When the CH3CHCHC(CH3)O adsorbate on the Al/Ni-terminated NiAl(110) facet is calculated with detailed balance with unit sticking on optB88-vdW//rev-vdW-DF2 (remark: the same calculation in rev-vdW-DF2 missed its lab check on binding energies), the desorption rate constant at 200 °C, log10(k/s⁻¹) is 5.6, the desorption rate constant at 300 °C, log10(k/s⁻¹) is 8.0 and the desorption rate constant at 400 °C, log10(k/s⁻¹) is 9.6.
When CH3CH(CH3)OH adsorbed on the Si-terminated C54 TiSi2(111) surface is calculated with detailed balance with unit sticking on r2SCAN+rVV10//rev-vdW-DF2 (remark: the same calculation in rev-vdW-DF2 missed its lab check on binding energies), the desorption rate constant at 200 °C, log10(k/s⁻¹) is 10.8, the desorption rate constant at 300 °C, log10(k/s⁻¹) is 11.7 and the desorption rate constant at 400 °C, log10(k/s⁻¹) is 12.3.